Simulation summary

At the CCSD(T)//PBE0-D3(BJ) level, the gas-phase reaction BH2OH → BHO + H2 (remark: the same calculation in ωB97M-V missed its lab check on main-group barriers) shows an activation enthalpy at 298 K (one step) of 236.5 kJ/mol. At the r2SCAN-D4//ωB97X-D3(BJ) (ωB97X-V for some structures) level, the gas-phase addition WOF4 + NH3 → W(NH2)(OH)F4 (remark: not checked against measurements) shows an activation enthalpy at 298 K (from separated reactants, singlet path) of 93.3 kJ/mol. At the PW6B95-D3(BJ)//ωB97X-D3(BJ) level, the gas-phase reaction Al(CH3CH(CH3)O)(CH3)2 + Si(NH2)4 → Al(CH3CH(CH3)O)(CH3)(NH2) + Si(CH3)(NH2)3 (second reactant: a molecular model of an amino group; surface modeled: silicon nitride) (remark: not checked against measurements; another of the model's groups binds in the highest saddle, which may lie too low) shows an activation enthalpy at 298 K (from separated reactants, singlet path) of 16.8 kJ/mol. According to ωB97M(2)//PBE0-D3(BJ), the gas-phase reaction Ru(CH2CHCH2)2(cod) → Ru(cyclo[CH2CH2CHCHCH2CHCHCH])(CH2CHCH2) + CH3CHCH2 (cod: 1,5-cyclooctadiene) (remark: the same calculation in ωB97M-V missed its lab check on main-group barriers) has an activation enthalpy at 298 K (one step) of 263.8 kJ/mol. At the r2SCAN-D4//ωB97X-D3(BJ) level, the gas-phase oxidative addition WCp2 + H2 → WH2Cp2 (remark: the same calculation in ωB97M-V missed its lab check on activation energies; strong spin-orbit coupling is left out) shows an activation enthalpy at 298 K (from separated reactants, triplet path) of 60.7 kJ/mol. At the PBE0-D3(BJ) level, the gas-phase reaction P(OtBu)3 + NH3 → P(NH2)(OtBu)2 + tBuOH (remark: not checked against measurements; the barrier from the reactants' complex may be much higher) shows an activation enthalpy at 298 K (one step, from separated reactants) of 143.9 kJ/mol and an activation entropy at 298 K and 1 bar (one step, from separated reactants) of -163 J/(mol K). According to ωB97M-V//ωB97X-D3(BJ), the metathesis reaction MoO₂Br₂ + SiCl₄ → MoO₂BrCl + SiBrCl₃ in the gas phase (remark: not checked against measurements) has an activation enthalpy at 298 K (from separated reactants, singlet path) of 127.1 kJ/mol. According to PBE0-D3(BJ)//ωB97X-D3(BJ), the metathesis reaction MoO₂I₂ + SiH₂Cl₂ → MoH(O)₂I + SiHCl₂I in the gas phase (remark: not checked against measurements) has an activation enthalpy at 298 K (from separated reactants, singlet path) of 93.8 kJ/mol.